## PbHg3Te4 (space group Amm2)
MS1 results
mean atomic volume: 38 A^3/atom